{"compound": "TaIrSi", "space_group": "F-43m", "system": "-4.5% uniaxial strain along [111]", "method": "PET-MAD-S 1.6 (machine-learned potential)", "energy relative to the unstrained cell [meV/atom]": 32.72, "uniaxial stress, positive in tension [GPa]": -13.64}
{"compound": "titanium nitride bromide", "space_group": "#166", "system": "uniaxial strain ∥ [11-20]: -3%, transverse dimensions constant", "method": "rVV10", "energy relative to the unstrained cell [meV/atom]": 7.852, "uniaxial stress, positive in tension [GPa]": -5.270}
{"compound": "In4P3Sb", "space_group": "#38", "system": "ε_biax = +1.5% in the (100) plane", "method": "DFT-LDA", "energy relative to the unstrained cell [meV/atom]": 4.564, "mean in-plane stress, positive in tension [GPa]": 1.780}
{"compound": "Si", "space_group": "Ia-3", "system": "+1% biaxial strain in the (111) plane", "method": "HSEsol", "energy relative to the unstrained cell [meV/atom]": 2.306, "mean in-plane stress, positive in tension [GPa]": 2.123}
{"compound": "Cd5ZnSSe5", "space_group": "R3", "system": "+0.5% biaxial strain in the (0001) plane", "method": "r2SCAN meta-GGA", "energy relative to the unstrained cell [meV/atom]": 0.392, "mean in-plane stress, positive in tension [GPa]": 0.457}
{"compound": "GaAgMg2Se4", "space_group": "#121", "system": "[100]–[001] shear strain: +1.12%", "method": "r2SCAN meta-GGA", "energy relative to the unstrained cell [meV/atom]": 0.249, "shear stress [GPa]": 0.277}
{"compound": "Li2PbGeS4", "space_group": "I-42m", "system": "+1.2% uniaxial strain along [001]", "method": "DFT-LDA", "energy relative to the unstrained cell [meV/atom]": 0.394, "uniaxial stress, positive in tension [GPa]": 0.521}
{"compound": "AgScSSe", "space_group": "#8", "system": "ε_biax = -3% in the (010) plane", "method": "MACE-MPA-0 (machine-learned potential)", "energy relative to the unstrained cell [meV/atom]": 11.96, "mean in-plane stress, positive in tension [GPa]": -3.144}
{"compound": "Bi6Ga5In", "space_group": "#156", "system": "ε_biax = -3% in the (0001) plane", "method": "r2SCAN meta-GGA", "remark": "doubtful", "energy relative to the unstrained cell [meV/atom]": 16.48}
{"compound": "AlSiCN", "space_group": "#156", "system": "ε_biax = +1.2% in the (0001) plane", "method": "r2SCAN meta-GGA", "energy relative to the unstrained cell [meV/atom]": 5.082, "mean in-plane stress, positive in tension [GPa]": 6.392}
{"compound": "B3N2As", "space_group": "#119", "system": "uniaxial strain ∥ [001]: -3.6%, transverse dimensions constant", "method": "GFN1-xTB (tight binding)", "energy relative to the unstrained cell [meV/atom]": 17.14, "uniaxial stress, positive in tension [GPa]": -18.81}
{"compound": "AlBP2", "space_group": "#156", "system": "under uniaxial strain of -1% in the [11-20] direction", "method": "PBEsol+D3(BJ)", "energy relative to the unstrained cell [meV/atom]": 1.003, "uniaxial stress, positive in tension [GPa]": -1.973}